Calculated properties

According to r2SCAN, Ta at the Σ3 (112)[11̄0] symmetric tilt grain boundary of bcc Mo (0.73 nm² per solute atom) (remark: this method missed its lab check) has an E_seg at the most favorable segregation site, relative to a substitutional site in bulk Mo (negative if bound) of 0.03 eV.